Simulation summary

formula  symmetry  system  theory  remark  result
TlGaF₆  R3̄, #148  -  hybrid DFT (HSE06)  doubtful  hole conductivity effective mass (directional harmonic mean) 2.065 m_0
NaZr₂Cl₆  P3̄1m, #162  -  DFT (PBEsol)  -  lowest q = 0 optical phonon frequency ν_opt (minus sign if imaginary) -146.1 cm-1
Rb₂TeO₂F₄  I4/m, #87  -  DD-r²SCANH  -  computed bandgap 8.49 eV
Lu₄SiSe₃  I4/mmm, #139  lattice fixed to that of Y₄SiSe₃  DFT (PBEsol)  -  computed bandgap 0.00 eV